Simulation summary

formula  space group  system  theory  remark  result
β-gallium oxide  -  H_i-S_O pair, charge +1, on the O site with 3 Ga at 1.84 to 1.94 Å, atom: O with 1 H at 0.98 Å and 3 Ga at 1.96 to 2.17 Å, 1.0 Å from the defect  HSE06 ΔSCF on r2SCAN geometries  such values missed their lab check  ΔEB(O 1s) relative to the same site in the perfect lattice 2.45 eV; O 1s XPS chemical shift vs. the mean of all oxygen sites in the defect-free crystal 2.22 eV
wurtzite AlN  P63mc  interstitial Ta, charge +5, no free-carrier scattering, 1e20 defects/cm³, averaged over directions  HSE06 (partly with r2SCAN force constants) + T-matrix and Boltzmann transport  the same calculation in r2SCAN missed its lab check on dopants that give free carriers; the defect's scattering is probably a little low  κL (300 K, massless defect, IFC perturbation only) 128 W/(m·K)
the reaction Sc(Cp)* → Sc(cyclo[CCHCHCHCH])* + H* on Al/Sc-terminated Al3Sc(111) precovered with 13.8 Al per nm²  -  1.16 nm² cell  harmonic transition-state theory on r2SCAN+rVV10//rev-vdW-DF2  the same calculation in rev-vdW-DF2 missed its lab check on clean surfaces' barriers  log10 of the forward rate constant in s⁻¹ at 200 °C -3.8; log10 of the forward rate constant in s⁻¹ at 300 °C -1.0; log10 of the forward rate constant in s⁻¹ at 400 °C 1.0
Mg and Hf co-doped wurtzite GaN (16.7% and 16.7% of cation sites, respectively)  -  (0001) thin film under -2% biaxial strain, one quasirandom Ga32Mg8Hf8N48 supercell  r2SCAN+rVV10  -  effective CN of Ga 3.9; average bond length of Ga 1.940 Å; effective CN of Mg 4.0; average bond length of Mg 2.041 Å; effective CN of Hf 4.0; average bond length of Hf 2.029 Å
gaseous SnMe3(NHMe)⁺  -  doublet, cation of: trimethyl(methylamido)tin  ωB97X-D3(BJ)  -  distance between the central Sn atom and a coordinating C atom 2.106 Å; tin–nitrogen distance 2.216 Å; minimum bond angle θ(C–Sn–C) 117 degrees; largest angle subtended at Sn by two C atoms 118 degrees; C-Sn-N bond angle (min.) 98 degrees; widest C–Sn–N angle 100 degrees
tricarbonyl(1,3-cyclohexadiene)ruthenium adsorbed on bare monoclinic WO3(001)  -  coverage 0.92 per nm², intact  ωB97M-V//r2SCAN+rVV10  not checked against measurements  Ead (negative values indicate attraction to the surface) -0.96 eV
adsorbate-free Mo(110)  -  C atom (in C2H5; bonded to 2 H and C, and to 3 Mo of the surface) of reacted EtI (split into C2H5 (on Mo) and I (on Mo)), coverage 0.89 × 10¹⁴ cm⁻²  r2SCAN+rVV10  other products may be lower  length of the C–H bond 1.13 Å; d_C-C 1.52 Å; shortest adsorbate–surface C–Mo distance 2.33 Å; longest adsorbate–surface C–Mo bond 2.44 Å; height above the topmost non-hydrogen atom of the adsorbate-free surface 1.8 Å
transition state of the gas-phase reaction Ru(chd)(CO)2 + SiH3NHSiH3 → RuH(N(SiH3)2)(chd)(CO)2  -  singlet path; second reactant: a molecular model of an imide bridge; surface modeled: silicon nitride; chd: 1,3-cyclohexadiene  ωB97X-D3(BJ)  -  imaginary-mode wavenumber (magnitude) 1071 cm-1; sum of Hirshfeld charges on the atoms of the first reactant 0.32 e